DFT results

According to N12, Hf4 Mo1 Ti1 in Amm2 has a heat of formation of 0.0 eV/atom.

At the PBEsol level, In5 N3 P2 in R3m shows a heat of formation of 0.1 eV/atom.

At the LDA level, Al5 Co1 Ni1 Ta1 in Pmm2 (remark: doubtful: it includes the strain energy of another functional's geometry) shows a heat of formation of -0.4 eV/atom.

At the r2SCAN level, ordered Cd0.75Hg0.25Te in Pc shows a heat of formation of -0.5 eV/atom.

At the PET-OMAD-S (machine-learned potential) level, Bi2 Ca1 Sn2 in R-3m shows a heat of formation of -0.3 eV/atom.

According to PBEsol, Ir4 La2 N1 O1 Si4 in P4/mmm has a heat of formation of -1.3 eV/atom.

At the MACE-MPA-0 (machine-learned potential) level, Al1 Cs1 Te2 in Immm shows a heat of formation of -0.8 eV/atom.

According to MACE-MPA-0 (machine-learned potential), Al3 Fe2 Ni1 U3 in P-62m has a heat of formation of -0.3 eV/atom.

At the HSE06 level, Co3 Fe8 Mn1 Pd4 in P4mm (remark: doubtful) shows a heat of formation of -0.3 eV/atom.

At the PBEsol level, Al1 Cd4 Hf5 in P4/mmm shows a heat of formation of -0.1 eV/atom.

At the LDA level, Al4 Cu1 Ni5 in P4/mmm (remark: doubtful: it includes the strain energy of another functional's geometry) shows a heat of formation of -0.6 eV/atom.

According to r2SCAN+D3(BJ), Hg3SiS2F6 in P-3m1 has a heat of formation of -2.0 eV/atom.

At the r2SCAN level, ordered Ta0.75Nb0.25Ru in I4/mmm shows a heat of formation of -0.3 eV/atom.

According to PET-OMat-S (machine-learned potential), C2 N1 Sc6 in C2/m has a heat of formation of -0.8 eV/atom.

At the PBEsol level, Ga2 Mg1 Pt4 Sc1 in Amm2 shows a heat of formation of -0.8 eV/atom.

According to r2SCAN+SOC, Ca8Pd5AuZn2 in Fmm2 (Fmm2 order with 33% unlike pairs) (remark: doubtful: it includes the strain energy of another functional's geometry) has a heat of formation of -0.6 eV/atom.

At the OFR2 level, SrMgAg4Sn2 in R-3m (remark: doubtful: it includes the strain energy of another functional's geometry) shows a heat of formation of -0.2 eV/atom.

At the PET-OMat-S (machine-learned potential) level, Ag1 Al1 Cd2 Se4 in P1 (P1 order with 58% unlike pairs) shows a heat of formation of -0.6 eV/atom.

At the MACE-MPA-0 (machine-learned potential) level, AuGaGeSe4 in I-4 shows a heat of formation of -0.3 eV/atom.

At the SevenNet-0 (machine-learned potential) level, Ti2Al2WRu3 in P4mm shows a heat of formation of -0.7 eV/atom.

At the rSCAN level, CsK5P2 in P3m1 (remark: doubtful: it includes the strain energy of another functional's geometry) shows a heat of formation of -0.3 eV/atom.

At the PET-MAD-S 1.6+D3(BJ) (machine-learned potential) level, Li2 Na2 P1 Rb2 Sb1 in Pm shows a heat of formation of -0.5 eV/atom.

At the PBEsol level, In1 Pd2 Sr1 in Pmmn shows a heat of formation of -0.6 eV/atom.

At the PBEsol level, Au3 Ba1 Ni2 in P6/mmm shows a heat of formation of -0.3 eV/atom.